hexagonal GaN, Re_Ga, charge +1, spin 1/2, about Cs symmetry by PBEsol on HSE06 geometries → net spin on all the Ga atoms 0.10 electrons, net spin on all the N atoms 0.23 electrons, net spin on all the Re atoms 0.67 electrons
InGaZnO4 (P2/m, #10), W_Ga, Ga and Zn ordered in rows, charge +1, spin 1, about Cs symmetry by hybrid DFT (HSE06) → net spin on all the Ga atoms 0.03 electrons, net spin on all the In atoms 0.02 electrons, net spin on all the O atoms 0.45 electrons, net spin on all the W atoms 1.49 electrons, net spin on all the Zn atoms 0.02 electrons
alpha-quartz SiO2, Ga_Si–Ga_Si complex, charge -1, spin 1/2, about C1 symmetry by hybrid DFT (HSE06) → net spin on all the Ga atoms -0.01 electrons, net spin on all the O atoms 1.01 electrons, net spin on all the Si atoms 0.00 electrons
zinc-blende GaP (F-43m), Sn on P's site, charge +1, spin 1, about C3v symmetry by DD-PBE0 on HSE06 geometries (remark: the ground state is unsure) → net spin on all the Ga atoms 0.58 electrons, net spin on all the P atoms 0.91 electrons, net spin on all the Sn atoms 0.50 electrons
monoclinic Ga2O3, W_Ga, charge 0, spin 3/2, on the Ga site with 6 O at a mean 2.00 Å, about Cs symmetry by r2SCAN on HSE06 geometries → net spin on all the Ga atoms 0.13 electrons, net spin on all the O atoms 0.65 electrons, net spin on all the W atoms 2.23 electrons
HfZrO4 (Pc, #7), Ga_Hf–Ga_Hf complex, polar orthorhombic phase, Hf and Zr in alternate (001) planes, charge -1, spin 1/2, about C1 symmetry by DD-PBE0 on HSE06 geometries (remark: this charge is never the stable one) → net spin on all the Ga atoms -0.01 electrons, net spin on all the Hf atoms 0.00 electrons, net spin on all the O atoms 1.02 electrons, net spin on all the Zr atoms -0.01 electrons
monoclinic ZrO2 (P21/c), Ga on Zr's site next to N on O's site, charge +1, spin 1/2, on the O site with 3 Zr at a mean 2.09 Å, about C1 symmetry by PBEsol on HSE06 geometries (remark: this charge is never the stable one) → net spin on all the Ga atoms 0.00 electrons, net spin on all the N atoms 0.71 electrons, net spin on all the O atoms 0.28 electrons, net spin on all the Zr atoms 0.01 electrons